Simulation summary

Task: estimate the r²SCAN+U result for ZnCrP2O7 [P21/c] (temperature: 300, grain: 50) (remark: without scattering by spins).
Answer: phonon thermal conductivity κph in the direction where it is highest, from the Boltzmann equation with r2SCAN+U at 300 K 3.05 W/m-K, directionally averaged isotopically pure lattice thermal conductivity κ_lat at 300 K from the Boltzmann transport equation with r²SCAN+U 2.29 W/m-K, κph,a (300 K, r2SCAN+U BTE) 2.64 W/m-K, b-axis lattice thermal conductivity κl at T = 300 K from Boltzmann transport theory at the r²SCAN+U level 2.50 W/m-K and lattice thermal conductivity along the c axis at 300 K (BTE, r2SCAN+U) 2.29 W/m-K

Q: What does r²SCAN+U give for knebelite (MnFeSiO4) (temperature: 300) (remark: without scattering by spins)?
A: The phonon thermal conductivity κph in the direction where it is highest, from the Boltzmann equation with r2SCAN+U at 300 K is 4.45 W/m-K, the directionally averaged isotopically pure lattice thermal conductivity κ_lat at 300 K from the Boltzmann transport equation with r²SCAN+U is 3.60 W/m-K, the κph,a (300 K, r2SCAN+U BTE) is 2.22 W/m-K, the b-axis lattice thermal conductivity κl at T = 300 K from Boltzmann transport theory at the r²SCAN+U level is 4.45 W/m-K and the lattice thermal conductivity along the c axis at 300 K (BTE, r2SCAN+U) is 4.09 W/m-K.

Measurements on NiFe2O4 (inverse spinel, Fd-3m) find a thermal conductivity of 3.8 W/(m K) (298 K, approximate value).
Q: What does r²SCAN+U give for NiFe2O4 [P4122] (temperature: 300) (remark: without scattering by spins)?
A: The phonon thermal conductivity κph in the direction where it is highest, from the Boltzmann equation with r2SCAN+U at 300 K is 28.33 W/m-K, the directionally averaged isotopically pure lattice thermal conductivity κ_lat at 300 K from the Boltzmann transport equation with r²SCAN+U is 27.25 W/m-K, the κph,a (300 K, r2SCAN+U BTE) is 26.34 W/m-K, the b-axis lattice thermal conductivity κl at T = 300 K from Boltzmann transport theory at the r²SCAN+U level is 26.34 W/m-K and the lattice thermal conductivity along the c axis at 300 K (BTE, r2SCAN+U) is 28.33 W/m-K.

Task: estimate the r²SCAN+U result for CaCrF5 [C2/c, no. 15] (temperature: 300) (remark: without scattering by spins).
Answer: phonon thermal conductivity κph in the direction where it is highest, from the Boltzmann equation with r2SCAN+U at 300 K 3.50 W/m-K, directionally averaged isotopically pure lattice thermal conductivity κ_lat at 300 K from the Boltzmann transport equation with r²SCAN+U 2.83 W/m-K, κph,a (300 K, r2SCAN+U BTE) 3.47 W/m-K, b-axis lattice thermal conductivity κl at T = 300 K from Boltzmann transport theory at the r²SCAN+U level 1.88 W/m-K and lattice thermal conductivity along the c axis at 300 K (BTE, r2SCAN+U) 3.11 W/m-K

Task: estimate the r²SCAN+U result for AlCrW2O8 [Cm, no. 8] (temperature: 300) (remark: without scattering by spins).
Answer: phonon thermal conductivity κph in the direction where it is highest, from the Boltzmann equation with r2SCAN+U at 300 K 23.53 W/m-K, directionally averaged isotopically pure lattice thermal conductivity κ_lat at 300 K from the Boltzmann transport equation with r²SCAN+U 18.19 W/m-K, κph,a (300 K, r2SCAN+U BTE) 19.62 W/m-K, b-axis lattice thermal conductivity κl at T = 300 K from Boltzmann transport theory at the r²SCAN+U level 15.67 W/m-K and lattice thermal conductivity along the c axis at 300 K (BTE, r2SCAN+U) 18.56 W/m-K

Task: estimate the r²SCAN+U result for Gd3CuO6 [P-1, no. 2] (temperature: 300, grain: 20) (remark: without scattering by spins).
Answer: phonon thermal conductivity κph in the direction where it is highest, from the Boltzmann equation with r2SCAN+U at 300 K 4.10 W/m-K, directionally averaged isotopically pure lattice thermal conductivity κ_lat at 300 K from the Boltzmann transport equation with r²SCAN+U 3.65 W/m-K, κph,a (300 K, r2SCAN+U BTE) 4.08 W/m-K, b-axis lattice thermal conductivity κl at T = 300 K from Boltzmann transport theory at the r²SCAN+U level 3.69 W/m-K and lattice thermal conductivity along the c axis at 300 K (BTE, r2SCAN+U) 3.25 W/m-K

Task: estimate the r²SCAN+U result for HfVO4 [P2/c, no. 13] (temperature: 300, grain: 20) (remark: without scattering by spins).
Answer: phonon thermal conductivity κph in the direction where it is highest, from the Boltzmann equation with r2SCAN+U at 300 K 9.69 W/m-K, directionally averaged isotopically pure lattice thermal conductivity κ_lat at 300 K from the Boltzmann transport equation with r²SCAN+U 8.30 W/m-K, κph,a (300 K, r2SCAN+U BTE) 9.54 W/m-K, b-axis lattice thermal conductivity κl at T = 300 K from Boltzmann transport theory at the r²SCAN+U level 6.02 W/m-K and lattice thermal conductivity along the c axis at 300 K (BTE, r2SCAN+U) 9.22 W/m-K

Task: estimate the r²SCAN+U result for Mg3NiO4 [I4/mmm, no. 139] (temperature: 300, grain: 20) (remark: without scattering by spins).
Answer: phonon thermal conductivity κph in the direction where it is highest, from the Boltzmann equation with r2SCAN+U at 300 K 38.11 W/m-K, directionally averaged isotopically pure lattice thermal conductivity κ_lat at 300 K from the Boltzmann transport equation with r²SCAN+U 38.95 W/m-K, κph,a (300 K, r2SCAN+U BTE) 38.11 W/m-K, b-axis lattice thermal conductivity κl at T = 300 K from Boltzmann transport theory at the r²SCAN+U level 38.11 W/m-K and lattice thermal conductivity along the c axis at 300 K (BTE, r2SCAN+U) 35.14 W/m-K

Task: estimate the r²SCAN+U result for iron antimonate (FeSbO4) [Cmmm, no. 65] (temperature: 300) (remark: without scattering by spins).
Answer: phonon thermal conductivity κph in the direction where it is highest, from the Boltzmann equation with r2SCAN+U at 300 K 42.32 W/m-K, directionally averaged isotopically pure lattice thermal conductivity κ_lat at 300 K from the Boltzmann transport equation with r²SCAN+U 29.65 W/m-K, κph,a (300 K, r2SCAN+U BTE) 27.38 W/m-K, b-axis lattice thermal conductivity κl at T = 300 K from Boltzmann transport theory at the r²SCAN+U level 18.61 W/m-K and lattice thermal conductivity along the c axis at 300 K (BTE, r2SCAN+U) 42.32 W/m-K

Task: estimate the r²SCAN+U result for CoSn(PO4)2 [C2/m, no. 12] (temperature: 300, grain: 50) (remark: without scattering by spins).
Answer: phonon thermal conductivity κph in the direction where it is highest, from the Boltzmann equation with r2SCAN+U at 300 K 8.85 W/m-K, directionally averaged isotopically pure lattice thermal conductivity κ_lat at 300 K from the Boltzmann transport equation with r²SCAN+U 7.21 W/m-K, κph,a (300 K, r2SCAN+U BTE) 7.46 W/m-K, b-axis lattice thermal conductivity κl at T = 300 K from Boltzmann transport theory at the r²SCAN+U level 8.85 W/m-K and lattice thermal conductivity along the c axis at 300 K (BTE, r2SCAN+U) 5.02 W/m-K

Task: estimate the r²SCAN+U result for LaBiMn4O12 [P-31m, no. 162] (temperature: 300) (remark: without scattering by spins).
Answer: phonon thermal conductivity κph in the direction where it is highest, from the Boltzmann equation with r2SCAN+U at 300 K 9.99 W/m-K, directionally averaged isotopically pure lattice thermal conductivity κ_lat at 300 K from the Boltzmann transport equation with r²SCAN+U 8.29 W/m-K, κph,a (300 K, r2SCAN+U BTE) 9.99 W/m-K, b-axis lattice thermal conductivity κl at T = 300 K from Boltzmann transport theory at the r²SCAN+U level 9.99 W/m-K and lattice thermal conductivity along the c axis at 300 K (BTE, r2SCAN+U) 4.86 W/m-K